{"formula": "the reaction OBO* → BO* + O* on Ru(0001)", "xc": "rev-vdW-DF2", "O-B distance in the transition state (breaking bond) [Å]": 1.82, "magnitude of the transition state's imaginary frequency (rigid slab) [cm-1]": 436, "net Bader charge on the adsorbate in the transition state [e]": -0.95, "zero-point correction to the forward barrier [eV]": -0.05}